Calculated properties

| Formula | Symmetry | System | Method | Remark | Result | observed |
|---|---|---|---|---|---|---|
| CrFeB₄ | P6̄m2 | neutral B-site vacancy (site 1 of 2), 24-site supercell, all Δμ = 0 relative to the elemental phases | PBE | doubtful: it includes the strain energy of another functional's geometry | E_f 2.5 eV | - |
| Cu(111) surface | - | 8.4 Å thick film | PW91 | doubtful: it includes the strain energy of another functional's geometry | surface energy γ 1.3 J m-2 | Cu (Fm-3m): mean surface energy 1.67 J/m² (solid-vapour, used for boundary data at 1065 C) |